Simulation summary

crystal  symmetry  case  method  remark  result
amorphous phase of In-Ga-Zn-O with 3:2:1 cation stoichiometry  -  Ga atom (neighbours O at 1.82, 1.82, 1.85 and 1.87 Å; nearest metal Ga at 3.15 Å), defect-free, melt-quenched sample 6  r2SCAN ΔSCF  not checked against measurements; a learned potential made the glass  Ga 2p core-level binding energy shift relative to the Ga average in the defect-free film -0.22 eV
non-crystalline Ga<sub>2</sub>O<sub>3</sub>  -  Ga atom (neighbours O at 1.81, 1.85, 1.91 and 1.92 Å; nearest metal Ga at 2.91 Å; 3.85 Å from the defect) at an O vacancy (charge +2; the missing O was bonded to 3 Ga; nearest metals Ga at 1.9 Å, Ga at 2.4 Å, Ga at 2.7 Å, Ga at 3.0 Å and Ga at 3.2 Å)  HSE06 ΔSCF on r2SCAN geometries  not checked against measurements; a learned potential made the glass; without the cell's charged background, about 0.2 eV higher per unit of positive charge  Ga 2p core-level binding energy shift relative to the Ga average in the defect-free film 0.17 eV
amorphous InGaO_x (In/Ga = 1/2)  -  Ga atom (neighbours O at 1.79, 1.89 and 1.90 Å; H at 1.53 Å; nearest metal Ga at 3.06 Å; 1.53 Å from the defect) at interstitial H (charge -1; as H on metal; nearest metals Ga at 1.5 Å, Ga at 1.9 Å, Ga at 2.8 Å, In at 3.0 Å and Ga at 3.1 Å)  LAK ΔSCF on r2SCAN geometries  not checked against measurements; a learned potential made the glass; usually not the lowest form at this charge; without the cell's charged background, about 0.2 eV higher per unit of positive charge  Ga 2p core-level binding energy shift relative to the Ga average in the defect-free film 0.04 eV
amorphous GaZnO_x (Ga/Zn = 2/1)  -  Ga atom (with a share of the trapped electrons; neighbours O at 1.86, 1.95 and 2.01 Å; nearest metal Zn at 2.42 Å; 1.7 Å from the defect) at an O vacancy with one H 2.3 Å away (charge -1; as H on metal; the missing O was bonded to 2 Ga and 1 Zn; the metals nearest to the vacant site are Zn at 1.2 Å, Ga at 1.7 Å, Ga at 2.5 Å, Ga at 3.0 Å and Ga at 3.1 Å)  LAK ΔSCF on r2SCAN geometries  not checked against measurements; a learned potential made the glass; metals trap two of the electrons; without the cell's charged background, about 0.2 eV higher per unit of positive charge  Ga 2p core-level binding energy shift relative to the Ga average in the defect-free film -0.64 eV
amorphous GaZnO_x (Ga/Zn = 5/1)  -  Ga atom (with a share of the trapped electrons; neighbours O at 1.84, 1.91 and 1.97 Å; nearest metal Ga at 2.48 Å; 2.69 Å from the defect) at interstitial H (charge -1; as a hydroxyl; nearest metals Ga at 2.4 Å, Ga at 2.5 Å, Ga at 2.5 Å, Ga at 2.7 Å and Ga at 2.9 Å)  HSE06 ΔSCF on r2SCAN geometries  not checked against measurements; a learned potential made the glass; metals trap two of the electrons; includes a lasting rearrangement of the glass; without the cell's charged background, about 0.2 eV higher per unit of positive charge  Ga 2p core-level binding energy shift relative to the Ga average in the defect-free film -0.26 eV
amorphous InGaO_x (In/Ga = 1/5)  -  Ga atom (with a share of the trapped electrons; neighbours O at 1.89, 1.91 and 1.92 Å; nearest metal Ga at 2.44 Å; 4.76 Å from the defect) at interstitial H (charge -1; as a hydroxyl; nearest metals Ga at 2.2 Å, In at 2.6 Å, Ga at 2.8 Å, Ga at 2.8 Å and Ga at 3.1 Å)  LAK ΔSCF on r2SCAN geometries  not checked against measurements; a learned potential made the glass; metals trap two of the electrons, and in HSE06 such forms are almost never as stable as charge +1; includes a lasting rearrangement of the glass; without the cell's charged background, about 0.2 eV higher per unit of positive charge  Ga 2p core-level binding energy shift relative to the Ga average in the defect-free film -0.82 eV
a-InGaZnO<sub>4</sub> cooled at a rate of 3 × 10¹² K/s  -  Ga atom (with a share of the trapped electrons; neighbours O at 1.83, 1.84 and 1.93 Å; nearest metal Ga at 2.35 Å; 1.66 Å from the defect) at an O vacancy holding one H (charge -1; as H on metal; the missing O was bonded to 3 Ga; nearest metals Ga at 1.7 Å, Ga at 2.0 Å, Ga at 2.2 Å, Ga at 3.0 Å and Zn at 3.3 Å)  HSE06 ΔSCF on r2SCAN geometries  not checked against measurements; a learned potential made the glass; metals trap two of the electrons, and in HSE06 such forms are almost never as stable as charge +1; without the cell's charged background, about 0.2 eV higher per unit of positive charge  Ga 2p core-level binding energy shift relative to the Ga average in the defect-free film -0.47 eV
amorphous Ga-Zn oxide (Ga:Zn = 1:2)  -  Ga atom (with a share of the trapped electrons; neighbours O at 1.84, 1.88 and 2.14 Å; nearest metal Ga at 2.56 Å; 1.49 Å from the defect) at an O vacancy holding one H (charge -1; as H on metal; the missing O was bonded to 3 Ga; nearest metals Ga at 1.5 Å, Ga at 1.9 Å, Ga at 2.0 Å, Zn at 2.5 Å and Zn at 3.4 Å)  r2SCAN ΔSCF  not checked against measurements; a learned potential made the glass; it may ionize in a larger cell; metals trap two of the electrons, and in HSE06 such forms are almost never as stable as charge +1; without the cell's charged background, about 0.2 eV higher per unit of positive charge  Ga 2p core-level binding energy shift relative to the Ga average in the defect-free film -1.07 eV
amorphous phase of In-Ga-Zn-O with 1:2:1 cation stoichiometry  -  Ga atom (with a share of the trapped electrons; neighbours O at 1.93, 1.94, 1.97 and 2.06 Å; nearest metal In at 2.72 Å; 1.79 Å from the defect) at an O vacancy with one H 3.3 Å away (charge -1; as H on metal; the missing O was bonded to 2 Ga and 1 Zn; the metals nearest to the vacant site are In at 1.5 Å, Ga at 1.8 Å, Zn at 2.1 Å, In at 3.2 Å and Ga at 3.3 Å)  LAK ΔSCF on r2SCAN geometries  not checked against measurements; a learned potential made the glass; metals trap two of the electrons, and in HSE06 such forms are almost never as stable as charge +1; without the cell's charged background, about 0.2 eV higher per unit of positive charge  Ga 2p core-level binding energy shift relative to the Ga average in the defect-free film -0.64 eV
amorphous InGaO_x (In/Ga = 1/1)  -  Ga atom (neighbours O at 1.85, 1.86, 1.86, 2.04 and 2.15 Å; nearest metal Ga at 2.94 Å; 2.53 Å from the defect) at interstitial H (charge +1; as a hydroxyl; nearest metals Ga at 2.5 Å, In at 2.6 Å, In at 2.9 Å, Ga at 3.1 Å and Ga at 3.2 Å)  r2SCAN ΔSCF  not checked against measurements; a learned potential made the glass; without the cell's charged background, about 0.2 eV higher per unit of positive charge  Ga 2p core-level binding energy shift relative to the Ga average in the defect-free film 0.01 eV
amorphous phase of In-Ga-Zn-O with 1:4:1 cation stoichiometry  -  nearest metal to an H on metal at an O vacancy holding one H (charge +1)  r2SCAN ΔSCF  not checked against measurements; a learned potential made the glass; without the cell's charged background, about 0.2 eV higher per unit of positive charge  ΔE<sub>B</sub>(Ga 2p) relative to the Ga average in the defect-free film (mean of 21 sites where the atom is Ga) 0.14 eV; lowest Ga 2p binding energy shift among 21 Ga sites with respect to the Ga average in the defect-free film -0.48 eV; Ga 2p BE shift vs. the defect-free film's Ga mean (highest of 21 sites occupied by Ga) 0.66 eV; Ga 2p core-level binding energy shift relative to the Ga average in the defect-free film, averaged over the 14 sites bonded to 3 O and 1 H 0.23 eV; Ga 2p core-level binding energy shift relative to the Ga average in the defect-free film, averaged over the 7 sites bonded to 4 O and 1 H -0.04 eV
amorphous GaZnO_x (Ga/Zn = 1/1)  -  Ga atom (with a share of the trapped electrons; neighbours O at 1.87, 1.88 and 2.10 Å; nearest metal Zn at 2.62 Å; 1.49 Å from the defect) at an O vacancy (charge 0; the missing O was bonded to 1 Ga and 2 Zn; nearest metals Ga at 1.5 Å, Zn at 1.6 Å, Zn at 1.8 Å, Zn at 2.9 Å and Zn at 3.8 Å)  r2SCAN ΔSCF  not checked against measurements; a learned potential made the glass  Ga 2p core-level binding energy shift relative to the Ga average in the defect-free film -0.29 eV
zinc-blende GaP  F-43m  Os on Ga's site, charge +1, atom: Ga with 4 P at 2.35 to 2.41 Å, 3.9 Å from the defect  r2SCAN ΔSCF  such values missed their lab check, which had only other elements; one k-point can split like atoms by about 0.3 eV  binding-energy shift of the Ga 2p photoemission peak from its position in the defect-free material 0.21 eV; initial-state component of the gallium 2p XPS chemical shift, referenced to the defect-free host 0.28 eV; final-state relaxation contribution to the Ga 2p BE shift from the perfect-lattice value -0.07 eV
amorphous InGaO_x (In/Ga = 2/1)  -  Ga atom (neighbours O at 1.80, 1.84, 1.86 and 1.94 Å; nearest metal In at 3.11 Å; 3.66 Å from the defect) at an O vacancy (charge +2; the missing O was bonded to 4 In; nearest metals In at 1.8 Å, In at 2.3 Å, In at 2.5 Å, In at 2.8 Å and Ga at 3.5 Å)  HSE06 ΔSCF on r2SCAN geometries  not checked against measurements; a learned potential made the glass; includes a lasting rearrangement of the glass; without the cell's charged background, about 0.2 eV higher per unit of positive charge  Ga 2p core-level binding energy shift relative to the Ga average in the defect-free film 0.28 eV
amorphous phase of In-Ga-Zn-O with 3:1:1 cation stoichiometry  -  Ga atom (neighbours O at 1.83, 1.88, 2.08 and 2.25 Å; H at 1.66 Å; nearest metal In at 3.09 Å; 1.66 Å from the defect) at an O vacancy holding one H (charge +1; as H on metal; the missing O was bonded to 2 In and 1 Ga; nearest metals Ga at 1.8 Å, In at 2.1 Å, In at 2.6 Å, In at 3.2 Å and In at 3.7 Å)  HSE06 ΔSCF on r2SCAN geometries  not checked against measurements; a learned potential made the glass; without the cell's charged background, about 0.2 eV higher per unit of positive charge  Ga 2p core-level binding energy shift relative to the Ga average in the defect-free film 0.65 eV